[r2SCAN+rVV10] (PCl4)(ICl2) (P-421m, no. 113): valence-band hole effective mass within the ab plane = 18 m0, c-axis hole mass mh,c = 12 m0